Calculated properties

HSE06 on r2SCAN geometries run on amorphous InGaZnO4 quenched at 270 K/ps, O atom (bonded to 3 In and 1 Zn; 3.00 Å from the defect) at an O vacancy (charge +2; the missing O was bonded to 1 In, 1 Ga and 1 Zn; nearest metals Zn at 2.1 Å, In at 2.5 Å, Ga at 3.0 Å, Ga at 3.1 Å and Ga at 3.5 Å) (remark: such values missed their lab check; a learned potential made the glass) finished: C_Q (e²qQ/h) of ¹⁷O = 2.15 MHz